First-principles data

RPBE run on interstitial B atom at the Σ11 (113)[1-10] symmetric tilt boundary of fluorite-structured NiSi2, one solute atom per 0.72 nm² (remark: not checked against measurements) finished: segregation energy from an interstitial site in bulk NiSi2 (negative if bound) (most stable site) = -2.73 eV